Computed values

Q: What does HSE06 on r2SCAN geometries give for a Ga atom (bonded to 4 O; 2.71 Å from the defect) at interstitial H (charge -1; as H on metal; nearest metals In at 1.8 Å, In at 2.0 Å, Ga at 2.7 Å, Zn at 2.7 Å and Zn at 3.0 Å) in InGaZnO₄ (amorphous) (remark: such values missed their lab check; a learned potential made the glass; usually not the lowest form at this charge; includes a lasting rearrangement of the glass; the sign means little, as η is near 1)?
A: The C_Q(⁷¹Ga) is 15.0 MHz.

Q: What does PBEsol on r2SCAN geometries give for dissolved Mn in HfN (space group Fm-3m) (rich limits set by the pure elements or spontaneous vacancies, ignoring other compounds) (remark: the same calculation in r2SCAN missed its lab check)?
A: The equilibrium activation energy for diffusion by the Hf vacancy mechanism, relative to its most stable site (Hf-rich limit) is 5.31 eV, the Hf-rich equilibrium activation enthalpy of diffusion via V_N, with its most stable site as the zero of energy is 3.73 eV, the N-rich equilibrium activation enthalpy of diffusion via V_Hf, with its most stable site as the zero of energy is 3.41 eV and the equilibrium activation energy for diffusion by the N vacancy mechanism, relative to its most stable site (N-rich limit) is 9.42 eV.

Task: estimate the r2SCAN+rVV10 result for the removal of one surface atom as MgCl2(g) on hydroxylated MgO(111) with 9.8 of its 13.1 bridging OH groups per nm² replaced by Cl (A = 0.92 nm² per surface cell) (remark: not checked against measurements; a rebuilt layer, which a real surface needn't reach; an upper bound; this coverage is unstable against its neighbours, or a lower structure was missed).
Answer: E_removal (easiest site found, any ligands from the surface) 2.34 eV

Q: What does r2SCAN give for hydrogen interstitial (H_i) in a-In-Ga-Zn-O with In:Ga:Zn = 3:1:2 (168-atom supercell, sample 5) (remark: a learned potential made the glass; not checked against measurements)?
A: The average site energy over all O sites, referenced to the lowest-energy configuration found, q = +1 is 0.70 eV and the root-mean-square deviation of the site energy from its mean over all O sites, q = +1 is 0.36 eV.